Computed values

CaAg<sub>2</sub>GeS<sub>3</sub>Se (space group P2<sub>1</sub>) by PET-OMat-S (machine-learned potential) -> formation energy from the elements -0.71 eV per atom
ordered FeSi<sub>4</sub>As<sub>1.5</sub>P<sub>2.5</sub> (space group P1), 42% unlike-species pairs, P1 ordering by MS0 (remark: doubtful: it includes the strain energy of another functional's geometry) -> formation energy from the elements -0.18 eV per atom
ordered Ga<sub>0.25</sub>Al<sub>0.75</sub>As<sub>0.25</sub>Sb<sub>0.75</sub> (space group P3m1) by PET-OMAD-S (machine-learned potential) -> formation energy from the elements -0.14 eV per atom
C20H18 (space group C2) by SevenNet-0+D3(BJ) (machine-learned potential) -> formation energy from the elements -0.09 eV per atom
BaMg<sub>2</sub>Pd (space group Cmcm) by PET-OMat-S (machine-learned potential) -> formation energy from the elements -0.44 eV per atom
InGaAl4Sb2As4 (space group C2/m) by GGA-PBEsol -> formation energy from the elements -0.08 eV per atom
Ta2Ni2AlIn (space group P-4m2) by LDA -> formation energy from the elements -0.23 eV per atom
TeAsBr (space group P2<sub>1</sub>/m) by r2SCAN+D3(BJ) -> formation energy from the elements -0.32 eV per atom
InB<sub>2</sub>NAs<sub>2</sub> (space group P3m1) by LDA (remark: doubtful: it includes the strain energy of another functional's geometry) -> formation energy from the elements -0.02 eV per atom
KBaSrO<sub>6</sub>At (space group F-43m) by r²SCAN -> formation energy from the elements -1.78 eV per atom
HfSe<sub>2</sub> (hafnium diselenide) (space group Pnma) by WC (remark: doubtful: it includes the strain energy of another functional's geometry) -> formation energy from the elements -1.15 eV per atom
Pb3ZnS4 (space group R-3m) by r2SCAN+SOC (remark: doubtful: it includes the strain energy of another functional's geometry) -> formation energy from the elements -0.54 eV per atom